BiSbI2 (space group C2/m), temperature: 600, bands: hse06, doping: 20 by Boltzmann transport at a constant relaxation time (r2SCAN's bands fitted to HSE06's, with spin-orbit coupling) => Seebeck coefficient with 10²⁰ electrons per cm³ at 600 K from the bands alone -120 μV/K, conductivity mass with 10²⁰ electrons per cm³ at 600 K 0.47 mₑ, complexity factor with 10²⁰ electrons per cm³ at 600 K 1.1, peak power factor with electrons at 600 K for 10 fs 9.7 μW/(cm K²), peak power factor with electrons at 600 K for 10 fs along the best axis 24.3 μW/(cm K²), ratio of the best axis's peak power factor with electrons at 600 K to the worst axis's at that doping 309.4
thorium tritelluride (ThTe3) (space group P2_1/m) by hybrid DFT (HSE06) => calculated band gap 1.00 eV
LiWO3 (space group R3c), wavelength: 633, thickness: 200 by PBEsol, for the best-conducting or the mean polarisation => energy of the lowest plasmon for the best-conducting or the mean polarisation 2.43 eV
t-zirconia by r2SCAN+rVV10 => density 6.09 g/cm³, energy above competing phases 20 meV/atom, cohesive energy 7.67 eV/atom; vs observed: density 6.078 g/cm³ (tetragonal, powder, X-ray density, XRD); ZrO2 (phase not stated): cohesive energy 7.573 eV per atom (heats of formation)
LiGe2N3 (space group Cmc2_1), gap: HSE06, wavelength: 589, thickness: 500 by DFT (r2SCAN) => calculated Kane energy of the transition across the least direct gap 0.00 eV
Pt3CuGa8 (space group Pm-3m) by DFT (r2SCAN) => energy of formation -0.49 eV/atom
NaGeH(OH) (space group R-3m) by r2SCAN+rVV10 (remark: or more) => hole mass in the heaviest direction 50 mₑ
CuAl2Sn2P5 (space group Imm2) by a learned potential, on a structure that the potential relaxed and DFT didn't => volume by a learned potential, on a structure that it relaxed and DFT didn't 21.45 Å³ per atom, formation energy by a learned potential, on a structure that it relaxed and DFT didn't -0.343 eV per atom, energy above rivals by a learned potential, on a structure that it relaxed and DFT didn't 26 meV per atom
BeB2C2 (space group I4/mcm) by DFT-PBE => calculated band gap 0.58 eV
PbHg2S3 (space group C2) by HSE06 with spin-orbit coupling => excess of the least direct gap over the band gap with spin-orbit coupling in HSE06 0.50 eV, valley splitting of the valence edge in HSE06 17 meV
Zn2SbBF4 (space group P212121) by r2SCAN+rVV10 => energy of formation -2.01 eV/atom
SrPdAg4 (space group P-6m2) by DFT (r2SCAN) => energy of formation -0.28 eV/atom